Calculated properties

compound & symmetry & system & theory & remark & result \\
\hline
Hf-doped Mo(100) (one substitutional dopant, site 3.0 Å below the surface) & - & - & r²SCAN+rVV10 on rescaled rev-vdW-DF2 geometries & the same calculation in rev-vdW-DF2 missed its lab check on pure metals & E$_{sub}$ (Hf replacing Mo, solid Hf and Mo as references) -0.48 eV; ΔE$_{seg}$ (this site minus the equivalent site at 4.6 Å depth) -0.43 eV \\
bare Ru(0001) surface & - & band of the symmetric Ru-F stretch of F bonded to three Ru (one mode per cell) at the reacting site before the step F* + SiF3* → SiF4 (earlier: SiF4 dissociates at its bond to F), 1.0 nm² cell & DFT-PBEsol & not checked against measurements & per-cell infrared absorption intensity for light polarized normal to the surface 2.6 km/mol \\
aqueous conversion of [TiO(C3H3O4)(H2O)3]⁺ (distorted octahedral, singlet, ligand bound by 2 carboxyl O, protonated at carboxyl O) to [Ti(C3H3O4)(OH)2(H2O)3]⁺ (octahedral, singlet, ligand bound by 1 carboxyl O, protonated at carboxyl O) & - & balanced by liquid water; ligand, in any protonation state: malonate & PBE0-D3(BJ)/SMD//B3LYP-D4 with no outer waters & not checked against measurements & Gibbs energy change under standard-state conditions at 25 °C 0.4 kJ/mol \\
1H-MoS$_2$ monolayer (free-standing) with two nearest-possible S vacancies on opposite faces, plus one H atom & - & - & HSE06-D3(BJ) on r²SCAN+rVV10 geometries & barely checked against measurements & BE at the most stable site (vs. gas-phase atom, positive if bound) 2.94 eV; E$_{ads}$(½ H$_2$) at the deepest site -0.68 eV; ΔE$_{trap}$ at the deepest site (relative to a pristine-sheet adatom, negative if trapped) -2.17 eV \\
a-InGaO (In:Ga = 1:2) & - & O atom (neighbours Ga at 1.79 Å (which has 4 O), Ga at 1.89 Å (5 O), Ga at 2.00 Å (6 O)), defect-free, quenched sample 2, 1 eV broadening, energy scale calibrated to ZnO's measured peak & LAK with a full core hole on r²SCAN geometries & not checked against measurements; a learned potential made the glass & σ$_{peak}$ (O K-edge absorption, 1st of 3 peaks) 1.40 Mb; O K-edge XANES peak height (absolute cross section, 2nd of 3 peaks) 0.86 Mb; O K-edge NEXAFS cross section at the 3rd of 3 maxima 0.65 Mb \\
a-GaZnO (Ga:Zn = 5:1) & - & Ga atom (bonded to 5 O; to 4 O without the defect; 2.29 Å from the defect) (the higher in coupling of 2 such) at interstitial H (charge -1; as a hydroxyl; nearest metals Ga at 2.3 Å, Ga at 2.3 Å, Zn at 3.0 Å, Ga at 3.0 Å and Ga at 3.1 Å) & LAK on r²SCAN geometries & such values missed their lab check; a learned potential made the glass; the structure isn't a minimum in HSE06; metals trap two of the electrons & ⁷¹Ga C_Q 19.1 MHz \\
gaseous Si(OEt) & - & name: ethoxosilicon & binary-encounter-Bethe (BEB) theory on G0W0 levels//ωB97X-D3(BJ) & not checked against measurements & E(σ$_{max}$) for electron-impact ionization 69 eV \\
α-Al$_2$O$_3$ & R$\bar{3}$c & C$_{\mathrm{Al}}$-Si$_{\mathrm{Al}}$ associate, charge +1, spin 1/2, about C3 symmetry, nucleus: Al with 6 O at 1.82 to 2.17 Å, 3.0 Å from the atom with the most spin, mean of 3 alike & PBEsol on HSE06 geometries & the isotropic part lacks core polarization & ²⁷Al isotropic hyperfine coupling constant 7.51 MHz; axial part b of the aluminum-27 hyperfine interaction (A∥ = A$_{iso}$ + 2b) 1.28 MHz \\
atomic F adsorbed on Ru/Si-terminated CsCl-type RuSi(110) precovered with 12.3 F per nm² & - & 0.97 nm² cell & RPBE//rev-vdW-DF2 & the same calculation in rev-vdW-DF2 missed its lab check on clean surfaces; the surface itself rearranges; the layer rearranges into a lower form than its reference; the layer has a lower arrangement that the search missed; may include a further rebuilding of the surface & binding energy to the surface (negative if bound) -3.56 eV \\
zircon-type HfSiO$_4$ & - & La$_{\mathrm{Hf}}$-Ti$_{\mathrm{Hf}}$ associate, charge -1 & DFT (r2SCAN) & - & Bader charge of one O atom 1.3 Å from the defect center -1.44 e; Bader charge of one O atom 1.4 Å from the defect center -1.43 e; average Bader charge of 2 O atoms 2.6 Å from the defect center -1.44 e; average Bader charge of 2 O atoms 2.9 Å from the defect center -1.49 e; Bader charge of one O atom 3.2 Å from the defect center -1.50 e; average Bader charge of 2 O atoms 3.3 Å from the defect center -1.45 e \\
wurtzite AlN & P6$_3$mc & Hf$_{\mathrm{Al}}$-Y$_{\mathrm{Al}}$ associate, charge 0, spin 1/2, about C1 symmetry, nucleus: Al with 4 N at 1.86 to 1.90 Å, 3.14 Å from the atom with the most spin & hybrid DFT (HSE06) & the isotropic part lacks core polarization & aluminum-27 A-tensor principal value closest to zero 13.8 MHz; intermediate-magnitude principal component of A(²⁷Al) 14.2 MHz; principal ²⁷Al hyperfine coupling of largest magnitude 16.5 MHz \\
Mo(PF$_3$)$_6$* → Mo(PF$_3$)$_5$* + PF$_3$* on tetragonal MoSi$_2$(112) (Si-terminated) with 3.6 I/nm² preadsorbed & - & 1.65 nm² cell & optB88-vdW//rev-vdW-DF2 & the same calculation in rev-vdW-DF2 missed its lab check on clean surfaces' barriers; the surface itself rearranges; only an estimate, as no saddle converged & activation energy (E$_a$) relative to the adsorbed reactant state 2.79 eV; E$_{TS}$ − E(gas-phase reactant) 1.87 eV; coverage-induced shift of the transition-state energy from its clean-surface value, both relative to the gas phase 1.36 eV \\